According to PBEsol, tetragonal NbFePb$_{2}$O$_{6}$ (space group P4/mmm) ([001], [100] shear strain component = +3%) has a net magnetization of 0.33 μB per atom.
According to r²SCAN, hexagonal CuPt$_{2}$Co (space group P$\bar{6}$m2) has a net magnetization of 0.63 μB per atom.
At the PBE level, trigonal Bi$_{2}$MnCr (space group P$\bar{3}$m1) (in the unit cell of CrMnSb$_{2}$) shows a net magnetization of 1.44 μB per atom.
At the r²SCAN level, La3CoSnO8 (space group Cmcm) shows a net magnetization of 0.00 μB per atom.